r2SCAN run on MnCoRu4Sb2 in P4/mmm, 1 + 1 superlattice finished: total magnetic moment per atom = 0.75 Bohr magnetons per atom
HSE12 run on ordered Zr0.5Ti0.5MoMgC in P3m1, trigonal, SL with (m, n) = (2, 2) finished: DOS within ~0.4 eV of EF = 0.462 states/eV per atom
r2SCAN run on NbAl in P4/mmm, tetragonal finished: theoretical bandgap energy = 0.00 eV
PBEsol run on Ti3Ag3Pt2 in R-3m, rhombohedral, SL with (m, n) = (2, 2) (remark: doubtful) finished: DOS within ~0.4 eV of EF = 0.994 states/eV per atom